Simulation summary

formula	method	remark	result
reaction Mo((CH3)3CN)2(N(CH3)2)* → Mo((CH3)3CN)(N(CH3)2)* + (CH3)3CN* on Mo(321)	harmonic transition-state theory on r2SCAN+rVV10//rev-vdW-DF2	the same calculation in rev-vdW-DF2 missed its lab check on barriers	log10 of the rate constant of the forward reaction in s⁻¹ at 200 °C 7.9; log10 of the rate constant of the forward reaction in s⁻¹ at 300 °C 8.7; log10 of the rate constant of the forward reaction in s⁻¹ at 400 °C 9.2
loss of one H atom from adsorbed CH3CHCH2 to the Ru(10-15) surface, leaving CH3CHCH* and H*	harmonic transition-state theory on rev-vdW-DF2	this method missed its lab check on barriers	log10 of the rate constant of the forward reaction in s⁻¹ at 200 °C 8.5; log10 of the rate constant of the forward reaction in s⁻¹ at 300 °C 9.3; log10 of the rate constant of the forward reaction in s⁻¹ at 400 °C 9.9; log10 of the backward rate constant in site⁻¹ s⁻¹ at 300 °C and unit coverages 7.9; log10 of the reactive uptake coefficient per gas-surface collision at T = 300 °C 0.0